| compound | space group | system | theory | remark | result |
|---|---|---|---|---|---|
| orthorhombic PdLa3 | Cmcm | (110) facet, 11.0 Å thick film | r²SCAN | - | N(E) within ~0.4 eV of EF 1.237 states/eV per atom |
| triclinic Sn2Ge5 | P-1 | neutral Vac_Sn (next to 2 Ge and 2 Sn), 28-atom simulation cell, Sn-rich chemical potentials | r²SCAN+SOC | doubtful: it includes the strain energy of another functional's geometry | energy of formation 2.0 eV |
| Ti5Si3 | P63/mcm | Pt substituting for Si, 1 in 12 | HSE | - | N(E) within ~0.4 eV of EF 0.467 states/eV per atom |
| orthorhombic Ga2SrB2O7 | Cmcm | N_O (site 4 of 4), dopant: N, 7.14% | r²SCAN | - | cell spin magnetic moment 1 μB; highest spin moment of any atom 0.488 μB |
| Au2GaSn2 | Cmc21 | In substituting for Ga, 1 in 6 | r²SCAN+D3(BJ) | - | substitution energy E_sub 0.1 eV |
| tetragonal ZnTi8 | I4/mmm | (001) facet, 5.9 Å thick film | BEEF-vdW | - | computed bandgap energy 0.0 eV |
| hexagonal AlAuV4C2 | P-6m2 | (11-20) facet, 5.8 Å thick film | r²SCAN | - | surface energy σ 2.8 J/m^2 |
| tetragonal SnPtRhSc | I-4m2 | (100) facet, 6.3 Å thick film | DFT-LDA | - | electron work function 4.2 eV |
| tetragonal InZn3Ca4 | I4/mmm | neutral Vac_Ca, simulation box of 32 atoms | HISS | doubtful | N(E) within ~0.4 eV of EF 0.492 states/eV per atom |
| tetragonal Sn2Fe | I4/mcm | Ir_Fe, substituted fraction x = 1/8 | HSE | not the ground state; doubtful: it includes the strain energy of another functional's geometry | substitution energy E_sub -1.3 eV |
| Cd2Hg3Se2TeS2 | Pm | - | r²SCAN | - | ΔH_mix relative to Cd2Hg3Se2Te3 (R3m) and Cd2Hg3Se2S3 (R3m) 16.95 meV/atom |
| rhombohedral VWZr2C4 | R3m | (11-20) facet, 6.3 Å thick film | GGA-PBEsol | - | electron work function 3.7 eV |
| cubic Cu7CaO12 | Im-3 | neutral Vac_Cu (6-fold site), vs. pure elements, 40 atoms/cell | DFT-LDA | doubtful: it includes the strain energy of another functional's geometry | energy of formation 4.5 eV |
| trigonal Al6NiRh3 | P3m1 | (11-20) facet, 6.2 Å thick film | PET-OMat-S (machine-learned potential) | - | surface energy σ 1.5 J/m^2 |
| tetragonal Ni6SiSb | P4/mmm | Sn_Si, substituted fraction x = 1/4 | rMS-RPBEl | doubtful: it includes the strain energy of another functional's geometry | substitution energy E_sub 1.2 eV |
| triclinic KCl3 | P-1 | I_Cl (4-fold site), substituted fraction x = 1/24 | rev-vdW-DF2 | doubtful: it includes the strain energy of another functional's geometry | substitution energy E_sub -0.5 eV |
| rhombohedral CuKCl2 | R-3m | - | GGA-PBEsol | - | V/N 35 Å3/atom |
| H3OBr | - | neutral Vac_O in a sheet, simulation box of 35 atoms | HSE | doubtful | E_vac − E_VBM 8.1 eV |
| Cs2PbF2Cl2 | I4/mmm | (100) surface, 4.9 Å film | PET-MAD-S 1.6 (machine-learned potential) | - | surface energy σ 0.2 J/m^2 |
| K2NbCl6 | P-3m1 | (10-10) surface, 11.9 Å film | DFT-LDA | - | electron work function 3.9 eV |
| hexagonal Ru5W | P-62m | (10-10) facet, 12.2 Å thick film | HSE12s | - | N(E) within ~0.2 eV of EF 0.864 states/eV per atom |
| trigonal Bi2In2Te5 | P-3m1 | Sn_In, substituted fraction x = 1/8 | MACE-MPA-0 (machine-learned potential) | doubtful: it includes the strain energy of another functional's geometry | substitution energy E_sub -0.1 eV |
| triclinic Zn3Cd3SSe5 | P1 | neutral Vac_Se (site 2 of 5), vs. pure elements, 24 atoms/cell | HSE | - | energy of formation 3.2 eV |
| elpasolite-type AlNaCs2F6 | - | (110) facet, 9.1 Å thick film | HSE | - | computed minimum direct energy gap 7.045 eV |